First-principles data

r²SCAN gives IrLaSn2Zn (P4/nmm, no. 129) a magnetic moment of 0.00 μB/atom.

r²SCAN predicts that ScBeCH (P3m1, no. 156) has a magnetic moment of 0.00 μB/atom.

r2SCAN+rVV10 predicts that I6PbTh (R-3, no. 148) has a magnetic moment of 0.00 μB/atom.

r²SCAN gives AsBaPd (P63/mmc, no. 194) a magnetic moment of 0.00 μB/atom.

r²SCAN gives Ca3H10K2Na2 (I4/mmm, no. 139) a magnetic moment of 0.00 μB/atom.

r2SCAN+rVV10 predicts that Tl2CuRhCl6 (R3) has a magnetic moment of 0.00 μB/atom.

r2SCAN+rVV10 gives BSnTi3 (Pm-3m, no. 221) a magnetic moment of 0.00 μB/atom.

r2SCAN+rVV10 gives CsCaSb (P4/nmm) a magnetic moment of 0.00 μB/atom.

r²SCAN gives beta-Th a magnetic moment of 0.00 μB/atom.

r²SCAN predicts that BaBeO5Y2 (I4/mcm, no. 140) has a magnetic moment of 0.00 μB/atom.

PBEsol predicts that Hf3Mo2C4 (C2/m) has a magnetic moment of 0.00 μB/atom.

r²SCAN predicts that F7ScZr (Cmmm, no. 65) has a magnetic moment of 0.00 μB/atom.